Hf3PdPt2ZnIn2 (Amm2)
functional: DFT-r2SCAN
product of resistivity and electron mean free path along the least favourable axis: 345 ×10⁻¹⁶ Ω m²

C$_{14}$H$_{17}$FO$_{4}$ (P$\bar{1}$, triclinic)
functional: r2SCAN+rVV10
nearest-neighbour bond length d(H–O): 0.98 Å
nearest-neighbour bond length d(C–H): 1.08 Å
nearest-neighbour bond length d(C–O): 1.24 Å
nearest-neighbour bond length d(C–F): 1.36 Å
nearest-neighbour spacing d(C–C): 1.38 Å

K2HfF6 (Fm-3m)
functional: DFT-HSE06
calculated band gap: 9.32 eV

Ba2RhNpS6 (C2/m)
functional: DFT-HSE06
calculated band gap: 0.99 eV